Simulation summary

LiTiPb2O6 (space group R3), +3% uniaxial strain along [1-100] / SevenNet-0 (machine-learned potential) / elastic strain energy: 4.293 meV/atom / uniaxial stress (tension positive): 3.500 GPa
tetragonal zinc selenide (space group #136), (100) plane strained biaxially by +1.5%, remaining dimensions unchanged / MACE-MPA-0 (machine-learned potential) / elastic strain energy: 4.079 meV/atom / average of the two in-plane principal stresses (tension taken as positive): 1.699 GPa
tetragonal FeMnYGe2 (space group #119), -0.75% isotropic strain within the (001) plane / PBEsol / elastic strain energy: 1.162 meV/atom / average of the two in-plane principal stresses (tension taken as positive): -1.395 GPa
tetragonal TaAg2LiSe4 (space group #82), uniaxial strain ε = -3% along [100] / PET-OMat-S+D3(BJ) (machine-learned potential) / elastic strain energy: 1.379 meV/atom / uniaxial stress (tension positive): -0.582 GPa
monoclinic La6GeTe3S2 (space group #12), uniaxially strained by +2.4% along [010], zero transverse strain / PET-OMat-S (machine-learned potential) / elastic strain energy: 5.026 meV/atom / uniaxial stress (tension positive): 2.136 GPa
B8 barium oxide, -0.8% isotropic strain within the (11-20) plane / r²SCAN+rVV10 / elastic strain energy: 1.301 meV/atom / average of the two in-plane principal stresses (tension taken as positive): -1.097 GPa
trigonal GeSb4Se7 (space group #164), uniaxial strain ε = +0.5% along [1-100] / rev-vdW-DF2 / elastic strain energy: 0.135 meV/atom / uniaxial stress (tension positive): 0.343 GPa
tetragonal GaFeY (space group #129), -2% isotropic strain within the (110) plane / PET-OMAD-S (machine-learned potential) / elastic strain energy: 8.485 meV/atom / average of the two in-plane principal stresses (tension taken as positive): -3.845 GPa
stannite copper cadmium germanium selenide (space group #121), uniaxial strain ε = -1.2% along [110] / r²SCAN / elastic strain energy: 0.811 meV/atom / uniaxial stress (tension positive): -0.879 GPa
tetragonal Co7Cr (space group #123), -1.5% isotropic strain within the (001) plane / MACE-MPA-0 (machine-learned potential) / elastic strain energy: 4.904 meV/atom / average of the two in-plane principal stresses (tension taken as positive): -5.080 GPa
monoclinic GaSc5N6 (space group #12), +3% isotropic strain within the (001) plane / r²SCAN (remark: doubtful: two programs disagree under PBEsol) / elastic strain energy: 28.86 meV/atom
monoclinic Cu2PtPdO4 (space group #10), uniaxially strained by -3% along [001], zero transverse strain / r²SCAN (remark: doubtful) / elastic strain energy: 16.86 meV/atom